HSE predicts that BiPtF7 (P2_1/c, #14) has a calculated minimum direct band gap of 4.22 eV, a calculated Eg (with SOC) of 3.72 eV and a calculated spin-orbit-corrected direct band-gap energy of 3.81 eV.
r2SCAN+rVV10 gives K2HoBiS4 (P2/m) a hole effective mass at 2° from the a axis of 0.44 m_e, a hole mass along the b-axis of 2.4 m_e and a mh at 2° to the (001) plane normal of 6.9 m_e.
r²SCAN predicts that Hf2AlSi3 (Amm2, #38) has a DOS at EF of 0.24 per eV per atom.
r2SCAN shifted to the HSE06 gap predicts that NaTlPdF6 (P4_2nm, #102) has a direct absorption edge (α = 1 μm⁻¹) of 3.51 eV, a calculated E_onset − Eg of 0.23 eV, a direct absorption edge (α = 10 μm⁻¹) of 3.60 eV, an α_dir(589 nm) of 0.00 per μm and an ideal solar cell efficiency for a 0.5 μm thick absorber with direct absorption only of 1.4 %.
r²SCAN gives HfZr3Nb (P-1, #2) an average Bader volume of Hf of 23.7 Å3, an average Bader volume of Zr of 21.0 Å3 and an average Bader volume of Nb of 23.4 Å3.
r²SCAN gives BaAg3Si2 (C2/m, #12) an average Ba Bader charge of 1.25 e, an average Ag Bader charge of -0.22 e and an average Si Bader charge of -0.29 e.
r²SCAN predicts that Sc2Zr2Zn (I4/mmm, #139) has a stiffness coefficient c11 of 124 GPa, a stiffness coefficient c12 of 42.4 GPa, a stiffness coefficient c13 of 63.8 GPa, a stiffness coefficient c33 of 111 GPa, a stiffness coefficient c44 of 55.7 GPa and a stiffness coefficient c66 of 20.8 GPa.
r²SCAN gives Ti3Mo2Pd (P4/mmm, #123) a bulk modulus B0 of 175 GPa.